DFT results

Task: estimate the r²SCAN+rVV10 result for rutile TiO₂ with 2 Ti replaced by Er and 1 oxygen vacancy in a supercell of 12 formula units (lowest arrangement found, stress-free, space group Pm) (remark: not checked against measurements; the rutile cell can't hold a distortion that may lower it; its symmetry isn't settled; 4f levels left out).
Answer: O weight at the valence band maximum (VBM) 0.98, proportion of the conduction band edge derived from titanium states 0.89 and proportion of the conduction band edge derived from oxygen states 0.09

Task: estimate the HSE06 result for a nitrogen–gallium divacancy in wurtzite gallium nitride (charge -1, spin 1/2, about C1 symmetry, nucleus: N with 4 Ga at 1.94 to 1.96 Å, 2.97 Å from the atom with the most spin).
Answer: ¹⁴N HFC principal value A_ii (lowest in magnitude) 2.43 MHz, ¹⁴N A-tensor eigenvalue of intermediate magnitude 2.44 MHz, ¹⁴N hyperfine A-tensor eigenvalue with the largest absolute value 8.52 MHz and core contribution to A_iso(¹⁴N) -1.90 MHz

Q: What does ωB97M-V//PBE0-D3(BJ) give for the gas-phase reaction CH3CH(CH3)CHC(CH3)CH3 → CH3C(CH3)CHC(CH3)CH3 + H (remark: not checked against measurements)?
A: The reaction enthalpy at 298 K is 354.0 kJ/mol.

Q: What does HSE06 + transition-state theory with a kT/h prefactor give for O-vacancy defect near the interface of an amorphous HfO₂ film on amorphous InGaZnO₄ (0.5 Å into the amorphous InGaZnO4 from interface 2, total charge +1, reaction: H in the O vacancy → the vacancy + H on a nearby anion) (remark: one path at one site in one model; the products have a lower arrangement; not checked against measurements)?
A: The log10 of the ZPE-corrected reverse rate constant in s⁻¹ at 125 °C is 8.2 and the log10 of the ZPE-corrected reverse rate constant in s⁻¹ at 400 °C is 10.4.

Q: What does RPBE on rescaled r²SCAN geometries give for the substitutional Ti-Ti pair on Mo sites in molybdenum (Im3̄m, no. 229) (108-site supercell) (remark: the same calculation in r2SCAN missed its lab check on indium's pairs in Cu and Ag)?
A: The E_bind for the most energetically favourable geometry found (positive if bound) is -0.019 eV.

Task: estimate the r2SCAN result for an O atom (bonded to 2 In and 1 Ga; 3.41 Å from the defect) at interstitial H (charge -1; as a hydroxyl; nearest metals Ga at 2.4 Å, In at 2.5 Å, Zn at 2.5 Å, In at 2.8 Å and In at 2.8 Å) in amorphous InGaZnO4 (cooled at 270 K/ps) (remark: such values missed their lab check; a learned potential made the glass; metals trap two of the electrons, and in HSE06 such forms are almost never as stable as charge +1; includes a lasting rearrangement of the glass).
Answer: nuclear quadrupole coupling constant C_Q of ¹⁷O 4.53 MHz and EFG asymmetry parameter η 0.81

Task: estimate the optB88-vdW//rev-vdW-DF2 result for the reaction Hf(N(CH3)2)(NH3)* → Hf(N(CH3)2)(NH2)* + H* on Hf/N-terminated HfN(100) (remark: this method puts whole depositions too far uphill; the program warned about an electronic state).
Answer: ΔE_r (each adsorbed species calculated separately) -1.89 eV

Task: estimate the B2GP-PLYP-D3(BJ)//ωB97X-D3(BJ) result for the gas-phase reaction e + SiHCl₂I → SiHClI + Cl⁺ + 2e (remark: not checked against measurements).
Answer: thermochemical threshold at 0 K 17.41 eV